First-principles data

crystal  space group  method  result
Sc5Ir4Ag  P4/mmm  r2SCAN  orbital-resolved DOS at EF for Sc 3d (eV⁻¹ per Sc atom) 0.22; orbital-resolved DOS at EF for Ir 5d (eV⁻¹ per Ir atom) 0.14; orbital-resolved DOS at EF for Ag 4d (eV⁻¹ per Ag atom) 0.041
Ca₃ZnSn₂  Pnma, orthorhombic  r2SCAN  orbital-resolved DOS at EF for Ca 3d (eV⁻¹ per Ca atom) 0.38; orbital-resolved DOS at EF for Zn 3d (eV⁻¹ per Zn atom) 0.009; orbital-resolved DOS at EF for Sn 5s (eV⁻¹ per Sn atom) 0.007; orbital-resolved DOS at EF for Sn 5p (eV⁻¹ per Sn atom) 0.40
La₂Ni₄BiAs₃  P4̄m2, tetragonal  r2SCAN  orbital-resolved DOS at EF for La 5d (eV⁻¹ per La atom) 0.38; orbital-resolved DOS at EF for La 4f (eV⁻¹ per La atom) 0.079; orbital-resolved DOS at EF for Ni 3d (eV⁻¹ per Ni atom) 0.59; orbital-resolved DOS at EF for Bi 6s (eV⁻¹ per Bi atom) 0.024; orbital-resolved DOS at EF for Bi 6p (eV⁻¹ per Bi atom) 0.25; orbital-resolved DOS at EF for As 4s (eV⁻¹ per As atom) 0.027
Hf₄AgZn  P4/mmm, tetragonal  r2SCAN  orbital-resolved DOS at EF for Hf 5d (eV⁻¹ per Hf atom) 0.55; orbital-resolved DOS at EF for Ag 4d (eV⁻¹ per Ag atom) 0.044; orbital-resolved DOS at EF for Zn 3d (eV⁻¹ per Zn atom) 0.013
La₃Mg₃Ir₂Pt  P6̄2m, hexagonal  r2SCAN  orbital-resolved DOS at EF for La 5d (eV⁻¹ per La atom) 0.75; orbital-resolved DOS at EF for La 4f (eV⁻¹ per La atom) 0.072; orbital-resolved DOS at EF for Ir 5d (eV⁻¹ per Ir atom) 0.23; orbital-resolved DOS at EF for Pt 5d (eV⁻¹ per Pt atom) 0.10
Hf2MnCo2  Immm  r2SCAN  orbital-resolved DOS at EF for Hf 5d (eV⁻¹ per Hf atom) 0.63; orbital-resolved DOS at EF for Mn 3d (eV⁻¹ per Mn atom) 0.42; orbital-resolved DOS at EF for Co 3d (eV⁻¹ per Co atom) 0.56
CaPtSn  P6̄2m, hexagonal  r2SCAN  orbital-resolved DOS at EF for Ca 3d (eV⁻¹ per Ca atom) 0.30; orbital-resolved DOS at EF for Pt 5d (eV⁻¹ per Pt atom) 0.18; orbital-resolved DOS at EF for Sn 5s (eV⁻¹ per Sn atom) 0.021; orbital-resolved DOS at EF for Sn 5p (eV⁻¹ per Sn atom) 0.49
YNiAl  Pbcm  r2SCAN  orbital-resolved DOS at EF for Y 4d (eV⁻¹ per Y atom) 0.83; orbital-resolved DOS at EF for Ni 3d (eV⁻¹ per Ni atom) 0.43; orbital-resolved DOS at EF for Al 3p (eV⁻¹ per Al atom) 0.46
Ni₃Rh₂Ir₂  C2/m, monoclinic  r2SCAN  orbital-resolved DOS at EF for Ni 3d (eV⁻¹ per Ni atom) 1.05; orbital-resolved DOS at EF for Rh 4d (eV⁻¹ per Rh atom) 1.02; orbital-resolved DOS at EF for Ir 5d (eV⁻¹ per Ir atom) 1.08
Ti2Nb3B6  Cmmm  r2SCAN  orbital-resolved DOS at EF for Ti 3d (eV⁻¹ per Ti atom) 0.40; orbital-resolved DOS at EF for Nb 4d (eV⁻¹ per Nb atom) 0.35; orbital-resolved DOS at EF for B 2p (eV⁻¹ per B atom) 0.041
Ta₅Ga₂Ge  I4/mcm, tetragonal  r2SCAN  orbital-resolved DOS at EF for Ta 5d (eV⁻¹ per Ta atom) 0.77; orbital-resolved DOS at EF for Ga 4s (eV⁻¹ per Ga atom) 0.023; orbital-resolved DOS at EF for Ga 4p (eV⁻¹ per Ga atom) 0.15; orbital-resolved DOS at EF for Ge 4s (eV⁻¹ per Ge atom) 0.007; orbital-resolved DOS at EF for Ge 4p (eV⁻¹ per Ge atom) 0.096
Ca8Mn5Ti3O23  Pmm2  r²SCAN+U  orbital-resolved DOS at EF for Ca 3d (eV⁻¹ per Ca atom) 0.001; orbital-resolved DOS at EF for Mn 3d (eV⁻¹ per Mn atom) 0.17; orbital-resolved DOS at EF for Ti 3d (eV⁻¹ per Ti atom) 0.006; orbital-resolved DOS at EF for O 2p (eV⁻¹ per O atom) 0.017
VRuRhZn  F4̄3m, cubic  r2SCAN  orbital-resolved DOS at EF for V 3d (eV⁻¹ per V atom) 0.29; orbital-resolved DOS at EF for Ru 4d (eV⁻¹ per Ru atom) 0.085; orbital-resolved DOS at EF for Rh 4d (eV⁻¹ per Rh atom) 0.090; orbital-resolved DOS at EF for Zn 3d (eV⁻¹ per Zn atom) 0.005
Pt₅Zn₂Si  Pbam, orthorhombic  r2SCAN  orbital-resolved DOS at EF for Pt 5d (eV⁻¹ per Pt atom) 0.15; orbital-resolved DOS at EF for Zn 3d (eV⁻¹ per Zn atom) 0.005; orbital-resolved DOS at EF for Si 3p (eV⁻¹ per Si atom) 0.19
Sc₂CrMn₃  C2, monoclinic  r2SCAN  orbital-resolved DOS at EF for Sc 3d (eV⁻¹ per Sc atom) 0.93; orbital-resolved DOS at EF for Cr 3d (eV⁻¹ per Cr atom) 0.42; orbital-resolved DOS at EF for Mn 3d (eV⁻¹ per Mn atom) 0.50
Ta₃Rh₄Pd  Pmma, orthorhombic  r2SCAN  orbital-resolved DOS at EF for Ta 5d (eV⁻¹ per Ta atom) 0.75; orbital-resolved DOS at EF for Rh 4d (eV⁻¹ per Rh atom) 0.56; orbital-resolved DOS at EF for Pd 4d (eV⁻¹ per Pd atom) 0.42
Tl2Po5  C2/m  r²SCAN+rVV10  orbital-resolved DOS at EF for Tl 6s (eV⁻¹ per Tl atom) 0.053; orbital-resolved DOS at EF for Tl 6p (eV⁻¹ per Tl atom) 0.083; orbital-resolved DOS at EF for Po 6p (eV⁻¹ per Po atom) 0.48
Ta₆PtIn  Pm3̄, cubic  r2SCAN  orbital-resolved DOS at EF for Ta 5d (eV⁻¹ per Ta atom) 1.43; orbital-resolved DOS at EF for Pt 5d (eV⁻¹ per Pt atom) 0.60; orbital-resolved DOS at EF for In 5s (eV⁻¹ per In atom) 0.044; orbital-resolved DOS at EF for In 5p (eV⁻¹ per In atom) 0.22
Rh₂HfIn  P4/mmm, tetragonal  r2SCAN  orbital-resolved DOS at EF for Rh 4d (eV⁻¹ per Rh atom) 0.39; orbital-resolved DOS at EF for Hf 5d (eV⁻¹ per Hf atom) 0.33; orbital-resolved DOS at EF for In 5s (eV⁻¹ per In atom) 0.069; orbital-resolved DOS at EF for In 5p (eV⁻¹ per In atom) 0.22
Y₂CuP  Amm2, orthorhombic  r2SCAN  orbital-resolved DOS at EF for Y 4d (eV⁻¹ per Y atom) 0.73; orbital-resolved DOS at EF for Cu 3d (eV⁻¹ per Cu atom) 0.092; orbital-resolved DOS at EF for P 3p (eV⁻¹ per P atom) 0.061
Ba₆PI₃Br₂  C2/m, monoclinic  r²SCAN+rVV10  orbital-resolved DOS at EF for Ba 5d (eV⁻¹ per Ba atom) 0.86; orbital-resolved DOS at EF for P 3p (eV⁻¹ per P atom) 0.059; orbital-resolved DOS at EF for I 5p (eV⁻¹ per I atom) 0.041; orbital-resolved DOS at EF for Br 4p (eV⁻¹ per Br atom) 0.036
Ta2Nb3Mo3  Immm  r2SCAN  orbital-resolved DOS at EF for Ta 5d (eV⁻¹ per Ta atom) 0.83; orbital-resolved DOS at EF for Nb 4d (eV⁻¹ per Nb atom) 0.51; orbital-resolved DOS at EF for Mo 4d (eV⁻¹ per Mo atom) 0.60
ScZr₁₄Ta  Amm2, orthorhombic  r2SCAN  orbital-resolved DOS at EF for Sc 3d (eV⁻¹ per Sc atom) 0.86; orbital-resolved DOS at EF for Zr 4d (eV⁻¹ per Zr atom) 1.04; orbital-resolved DOS at EF for Ta 5d (eV⁻¹ per Ta atom) 0.79
La2YCBi  P4/mmm  r²SCAN+rVV10  orbital-resolved DOS at EF for La 5d (eV⁻¹ per La atom) 0.81; orbital-resolved DOS at EF for La 4f (eV⁻¹ per La atom) 0.12; orbital-resolved DOS at EF for Y 4d (eV⁻¹ per Y atom) 0.86; orbital-resolved DOS at EF for C 2p (eV⁻¹ per C atom) 0.18; orbital-resolved DOS at EF for Bi 6s (eV⁻¹ per Bi atom) 0.024; orbital-resolved DOS at EF for Bi 6p (eV⁻¹ per Bi atom) 0.093
Co₃Ru  P6₃/mmc, hexagonal  r2SCAN  orbital-resolved DOS at EF for Co 3d (eV⁻¹ per Co atom) 1.00; orbital-resolved DOS at EF for Ru 4d (eV⁻¹ per Ru atom) 1.03
MgPdGa₆  C2/m, monoclinic  r2SCAN  orbital-resolved DOS at EF for Pd 4d (eV⁻¹ per Pd atom) 0.13; orbital-resolved DOS at EF for Ga 4s (eV⁻¹ per Ga atom) 0.076; orbital-resolved DOS at EF for Ga 4p (eV⁻¹ per Ga atom) 0.27
CrCu₇  Fm3̄m, cubic  r2SCAN  orbital-resolved DOS at EF for Cr 3d (eV⁻¹ per Cr atom) 0.39; orbital-resolved DOS at EF for Cu 3d (eV⁻¹ per Cu atom) 0.11